HfF₄(100) + 1 HfF₄ unit, reaction Hf* + 4 F* + 4 HCl(g) → HfCl4(g) + 4 HF(g) at the added Hf atom (originally bonded to 6 F), 1.52 nm² cell / ωB97M-V//r2SCAN+rVV10 (remark: r2SCAN+rVV10 missed its lab check on which materials etch) / total reaction energy per atom removed 2.92 eV
non-crystalline AlF₃, reaction Al* + 3 F* + 3 Ga(NMe2)3(g) → Al vacancy + Al(NMe2)3(g) + 3 GaF(NMe2)2(g) at a top Al atom (originally bonded to 5 F), 1.39 nm² cell / HSE06-D3(BJ)//r2SCAN+rVV10 (remark: r2SCAN+rVV10 missed its lab check on which materials etch; one site of one small amorphous model) / total reaction energy per atom removed 4.86 eV